Calculated properties

With r²SCAN+U, we obtain for trigonal BaNi$_{2}$F$_{6}$ (P$\bar{3}$1m) a crystallographic density D$_{x}$ of 4.48 g/cm^3 and an E$_{compound}$ − E$_{competing}$ phases of 28 meV per atom.